| Crystal | System | Functional | WBI between Zr and the ligand's donor O | Minimum Zr–OH Wiberg bond order | Largest Wiberg index between zirconium and any coordinated OH⁻ | Smallest WBI between Zr and a coordinated water molecule | WBI_max(Zr–OH₂) |
|---|---|---|---|---|---|---|---|
| aqueous [Zr(H3SiO4)(OH)2(H2O)3]⁺ | distorted octahedral, singlet, ligand bound by 1 O, protonated at O ×3; ligand, in any protonation state: silicate | ωB97M-V/SMD//B3LYP-D4 with no outer waters | 0.76 | 0.94 | 0.95 | 0.30 | 0.33 |